PBEsol run on rhombohedral HgTe2Zn(11-20) surface (R3m, no. 160), 4.4 Å thick film finished: E_vac − E_VBM = 5.22 eV
PET-OMAD-S+D3(BJ) (machine-learned potential) run on orthorhombic Al4GaP5 (Imm2, no. 44) (remark: without LO-TO splitting) finished: maximum zone-center phonon frequency (no LO-TO splitting) = 455 1/cm
PBE run on orthorhombic N3Nb2Ta (Amm2, no. 38) finished: N(E) within ~0.4 eV of EF = 0.105 states/eV per atom
PBEsol run on cubic Ba3CdO4 (Pm-3m, no. 221) (remark: doubtful: it includes the strain energy of another functional's geometry) finished: ΔE_mix vs. Fm-3m BaO and Fm-3m CdO = 129.5 meV per atom
PBE run on S5TeZr3, nanosheet finished: electron affinity (EA) = 5.14 eV
r2SCAN run on AlB2-type yttrium disilicide, substitutional hafnium impurity at the yttrium site (Hf(Y)), substitution level 1/12 finished: substitution energy = 1.52 eV
optB88-vdW run on orthorhombic CLi(100) surface (Immm, no. 71), 5.4 Å thick film finished: E_vac − E_VBM = 6.04 eV
PBE run on monoclinic GeNa2O4Zn(010) surface (C2/m, no. 12), 6.1 Å thick film finished: surface energy γ = 0.48 J m-2
PBE run on cubic cesium hexaiodostannate(111) surface (Fm-3m, no. 225), 13.9 Å thick film finished: surface energy γ = 0.04 J m-2
vdW-DF run on monoclinic IrSi4Ti3 (Pm, no. 6), substitutional germanium impurity at the silicon site (Ge(Si)) (site 2 of 4), with 12.5% germanium (remark: doubtful: the average over energy may be far from the value at the Fermi level itself, and can even change the other way) finished: N(E) within ~0.4 eV of EF = 0.555 states/eV per atom
WC run on orthorhombic CN2Ti3(001) surface (Immm, no. 71), 9.1 Å thick film finished: N(E) within ~0.2 eV of EF = 0.494 states/eV per atom
PET-OMAD-S (machine-learned potential) run on monoclinic Ge2N4Si (Pm, no. 6) finished: E_f = -0.54 eV per atom